r2SCAN run on Pt on In2AsP(110) finished: γ_int = -0.839 J m-2
r2SCAN run on Gd3Si5 on InAlAs2(001) finished: γ_int = 0.0652 J m-2
r2SCAN run on PdCoO2 contact on Si (111) finished: γ_int = -5.52 J m-2
r2SCAN run on Ca contact on ZnSe (001) finished: γ_int = -4.62 J m-2
r2SCAN run on Ti2AlN contact on In2AsP (001) finished: γ_int = -0.675 J m-2
r2SCAN run on W contact on Ge (110) finished: γ_int = 1.94 J m-2
r2SCAN run on MoSi2 contact on GaAs (001) finished: γ_int = 2.16 J m-2
r2SCAN run on NiSi contact on CdTe (001) finished: γ_int = 1.38 J m-2
r2SCAN run on Er3Si5 on BeTe(110) finished: γ_int = -0.0198 J m-2
r2SCAN run on α-FeSi2 on Si(110) finished: γ_int = 1.30 J m-2
r2SCAN run on Lu contact on AlGaAs2 (110) finished: γ_int = -2.27 J m-2
r2SCAN run on Hf3Si2 contact on CdS (10-10) finished: γ_int = -0.0819 J m-2
r2SCAN run on Gd contact on AlGaSb2 (001) finished: γ_int = -2.37 J m-2
r2SCAN run on ZrN on Ge(001) finished: γ_int = 1.70 J m-2
r2SCAN run on Ni2Si contact on BAs (001) finished: γ_int = 1.46 J m-2
r2SCAN run on Y contact on AlGaAs2 (110) finished: γ_int = -2.44 J m-2
r2SCAN run on La on SiGe(110) finished: γ_int = -2.75 J m-2
r2SCAN run on Tl contact on Ge (110) finished: γ_int = 0.724 J m-2
r2SCAN run on TiGe2 contact on ZnTe (110) finished: γ_int = 1.05 J m-2
r2SCAN run on Zr contact on GaP (001) finished: γ_int = -1.84 J m-2
r2SCAN run on PtGe contact on CdS (0001) finished: γ_int = 0.892 J m-2
r2SCAN run on V contact on AlAs (001) finished: γ_int = 0.640 J m-2
r2SCAN run on Pd contact on AlGaAs2 (110) finished: γ_int = -2.10 J m-2
r2SCAN run on Ho contact on CdS (000-1) finished: γ_int = -4.70 J m-2
r2SCAN run on Be on BeTe(001) finished: γ_int = 1.71 J m-2
r2SCAN run on Tl on InP(001) finished: γ_int = 0.750 J m-2
r2SCAN run on Cd contact on AlGaAs2 (110) finished: γ_int = 0.642 J m-2
r2SCAN run on Pb contact on Si (001) finished: γ_int = 0.860 J m-2
r2SCAN run on NiSi2 contact on GaP (001) finished: γ_int = 0.370 J m-2
r2SCAN run on Ru2Si contact on Ga2AsSb (001) finished: γ_int = 0.762 J m-2
r2SCAN run on Ru2Si on Si(111) finished: γ_int = 0.329 J m-2
r2SCAN run on Nb3Ge contact on Si (111) finished: γ_int = 0.103 J m-2